According to r2SCAN meta-GGA, MgZn3Hg2O6 (space group Pm) has a volume of 12 Å³/atom.